r²SCAN+rVV10 predicts that Ag3SbBr8 in R-3m has a total spin magnetization with SOC of 1.38 μB per formula unit.
DFT-r2SCAN gives Ba₂IrO₄ in I4/mmm a total spin magnetization with SOC of 0.46 μB per formula unit.